Calculated properties

compound  symmetry  case  method  remark  result
film of SrF2 (111) on SrBr2 (110)  -  -  r²SCAN+rVV10 with HSE06 band edges  -  valence band offset of the film with respect to the substrate -2.72 eV; conduction band offset of the film with respect to the substrate 0.845 eV
Ta2GaC (0001)/Sr (10-10) stack  -  -  r²SCAN+rVV10  -  work per unit area to separate the interface into two free surfaces 2.55 J/m²; shortest nearest-neighbor distance across the interface 2.98 Å; work function of the film minus that of the substrate 1.86 eV
Tm (10-11)/CaF2 (111) stack  -  -  r²SCAN+rVV10  -  shortest nearest-neighbor distance across the interface 2.23 Å; dipole potential step across the interface 1.44 eV
P63/mmc Ru(0001) on Pm-3m MgAu(111)  -  -  r²SCAN+rVV10  -  work per unit area to separate the interface into two free surfaces 2.87 J/m²; shortest nearest-neighbor distance across the interface 2.74 Å; work function of the film minus that of the substrate 0.810 eV
Pmc21 AlGaN2(110) [wurtzite (10-10)] on Pna21 ZnSiN2(100), fit 2  -  -  r²SCAN+rVV10 with HSE06 band edges  -  valence band offset of the film with respect to the substrate -0.141 eV; conduction band offset of the film with respect to the substrate -0.631 eV
LuMg (100)/MgO (100) stack  -  -  r²SCAN+rVV10  -  shortest nearest-neighbor distance across the interface 2.21 Å; dipole potential step across the interface 2.13 eV
film of ZnTe (110) on tetragonal GeO2 (110)  -  -  r²SCAN+rVV10 with HSE06 band edges  -  valence band offset of the film with respect to the substrate 3.08 eV; conduction band offset of the film with respect to the substrate 1.36 eV
Pd2B (101)/MgO (100) stack, lattice match 2  -  -  r²SCAN+rVV10  this method failed a lab check: work of separation  work per unit area to separate the interface into two free surfaces 0.896 J/m²
IrPt gate on amorphous SiO2  -  -  r²SCAN with HSE06 band edges  a learned potential made the glass; doubtful  Schottky barrier height for holes 4.20 eV
Fm-3m BaF2(110) on I-42d CuGaSe2(110)  -  -  r²SCAN+rVV10  -  work per unit area to separate the interface into two free surfaces 0.442 J/m²; shortest nearest-neighbor distance across the interface 1.83 Å; dipole potential step across the interface -1.62 eV
CuTe (001)/CdCl2 (0001)  -  -  r²SCAN+rVV10 with HSE06 band edges  this method failed a lab check: a barrier's change between two metals on one substrate  Schottky barrier height for electrons 0.851 eV; Schottky barrier height for holes 4.01 eV
trigonal Sc5Ti6B10C6  P-3m1  partner: Cu(001)  r²SCAN  -  work of adhesion at the interface with Cu(001) calculated with the r2SCAN functional 4.17 J/m²
La/GaSb (110) Schottky contact  -  -  r²SCAN  -  γ_int -3.61 J/m²
Fm-3m Pt(100) on Fm-3m NaCl(100), fit 2  -  -  r²SCAN+rVV10  -  shortest nearest-neighbor distance across the interface 2.55 Å; dipole potential step across the interface 2.21 eV
BaCuAlSi2S7  P61  -  r²SCAN  -  formation energy per atom -1.14 eV atom⁻¹
Ru (10-11)/SrO (100) stack  -  -  r²SCAN+rVV10  this method failed a lab check: work of separation  work per unit area to separate the interface into two free surfaces 1.06 J/m²
In (101)/Ag2MoO4 (111) stack  -  -  r²SCAN+rVV10  -  shortest nearest-neighbor distance across the interface 2.27 Å; dipole potential step across the interface -0.423 eV
I4/m Zr5Te4(110) on Pna21 ZnSiN2(100)  -  -  r²SCAN+rVV10 with HSE06 band edges  this method failed a lab check: a barrier's change between two metals on one substrate  Schottky barrier height for electrons 2.32 eV; Schottky barrier height for holes 2.56 eV
film of ZnSe (111)A on CdBr2 (0001) [4H polytype]  -  -  r²SCAN+rVV10 with HSE06 band edges  -  valence band offset of the film with respect to the substrate 2.79 eV; conduction band offset of the film with respect to the substrate 1.24 eV
film of cubic CdS (110) on Ba3P4 (110)  -  -  r²SCAN+rVV10 with HSE06 band edges  -  valence band offset of the film with respect to the substrate -1.88 eV; conduction band offset of the film with respect to the substrate -0.841 eV
W (110) bonded to W2C (111) (ζ-Fe2N type)  -  -  r²SCAN+rVV10  -  reversible work per unit area to separate the interface into two free surfaces 4.76 J/m²; work of adhesion (capped at twice the metal surface energy) 4.76 J/m²; contact angle θ 77.5 °; interfacial separation 1.63 Å
orthorhombic ZrTa2C2 (zirconium tantalum carbide)  Immm  -  r²SCAN  -  mass per unit volume 11.36 g/cm³; ΔE vs. competing phases 50 meV atom⁻¹; cohesive energy of the solid 8.14 eV atom⁻¹; D(EF) 0.29 per eV per atom
BaPd (010)/NaF (100)  -  -  r²SCAN+rVV10 with HSE06 band edges  this method failed a lab check: a barrier's change between two metals on one substrate  Schottky barrier height for electrons 1.57 eV; Schottky barrier height for holes 7.27 eV
P-3m1 Ta2C(0001) on P-3m1 MgO2H2(0001)  -  -  r²SCAN+rVV10  -  shortest nearest-neighbor distance across the interface 2.08 Å; dipole potential step across the interface 4.48 eV
WSe2 (0001)/BAs (111)B stack  -  -  r²SCAN+rVV10  -  work per unit area to separate the interface into two free surfaces 0.289 J/m²; shortest nearest-neighbor distance across the interface 3.45 Å
vertical WSSe/HfS2 heterostructure of monolayers  -  -  r²SCAN+rVV10 with HSE06 band edges  this method failed a lab check: barrier for holes  valence band offset of the bottom layer with respect to the top layer -1.62 eV
Ti4Ga2N  P4/mmm  (102) surface  r²SCAN  -  electron work function 3.51 eV
P4/mmm MnIr(110) on Fd-3m C(110)  -  -  r²SCAN+rVV10  this method failed a lab check: work of separation  work per unit area to separate the interface into two free surfaces 5.14 J/m²
Co2FeAl (110)/SrSnO3 (001), lattice match 2  -  -  r²SCAN+rVV10 with HSE06 band edges  this method failed a lab check: a barrier's change between two metals on one substrate  Schottky barrier height for electrons -0.107 eV; Schottky barrier height for holes 3.68 eV
Al0.8125Ga0.1875N/GaN interface, (0001) orientation, at the in-plane lattice constant of AlN  -  -  HSE06+SOC  this method failed a lab check: barrier for holes  valence band offset of the first layer with respect to the second layer -0.789 eV
MgSiN2 (010)/AlN (11-20) stack  -  -  r²SCAN+rVV10  -  work per unit area to separate the interface into two free surfaces 4.80 J/m²; shortest nearest-neighbor distance across the interface 1.79 Å; dipole potential step across the interface -0.423 eV
YPt2 (111)/BeS (110) stack, lattice match 2  -  -  r²SCAN+rVV10  -  shortest nearest-neighbor distance across the interface 2.25 Å; dipole potential step across the interface -0.815 eV